Computed values

Calculations on the dissociation of adsorbed AlBr2 into adsorbed AlBr and Br on W(110) with harmonic transition-state theory on r2SCAN+rVV10//rev-vdW-DF2 (remark: the same calculation in rev-vdW-DF2 missed its lab check on barriers; a bond is so stretched that an adsorbate may be little more than its pieces) yield a log10 of the forward rate constant in s⁻¹ (200 °C) of 12.1, a log10 of the forward rate constant in s⁻¹ (300 °C) of 12.1 and a log10 of the forward rate constant in s⁻¹ (400 °C) of 12.2. Calculations on perovskite BaTiO3 with 1 W for Ti and 1 Ba vacancy in 8 formula units (lowest arrangement found, stress-free, space group R3m, pseudocubic axes a ≤ b ≤ c) with r2SCAN+rVV10 (remark: not checked against measurements; includes local shifts around the defects) yield a mean polar displacement of Ti along a of 0.106 Å, a mean polar displacement of Ti along b of 0.106 Å and a mean polar displacement of Ti along c of 0.106 Å. With RPBE, we obtain for diffusion of the interstitial C along the coincidence interface of NiAl(110) with Ru(0001) (surface cell ratio 8:15, misorientation 30°, Ru strain ε1 = -0.2%, ε2 = -2.2%) (remark: the same calculation in r2SCAN missed its lab check; an idealized interface) a segregation energy from the same defect in bulk NiAl (negative if bound) of -2.21 eV. With rev-vdW-DF2, we obtain for the band of the skeletal bend at C bonded to three C and Hf (mixed with the skeletal bend at CH bonded to two C and Hf; 2 modes per cell) at the reacting site after the step O-H* + Hf(MeCp)2Me(OMe) → O-Hf(MeCp)2Me* + MeOH on hydroxylated α-cristobalite SiO2(101) (single silanols, 4.9 OH/nm²) (1.6 nm² surface cell) (remark: not checked against measurements; the product may have lower forms) an infrared intensity (per cell, field normal to the surface) of 2.4 km/mol.